- clean Si(001)-(2×1) surface, reaction SiH3Cl(g) → SiH2Cl* + H* (dissociative adsorption) at neighbouring atoms of two dimers in one row (bare Ge and bare Ge), 2.36 nm² cell: transition-state theory on r2SCAN+rVV10 (remark: this method missed its lab check on barriers; a state with two lone dangling bonds may have a lower, spin-polarized form) log10 of the rate constant in s⁻¹ from the adsorbed state at 800 °C 9.6, log10 of the rate constant in s⁻¹ from the adsorbed state at 1000 °C 9.9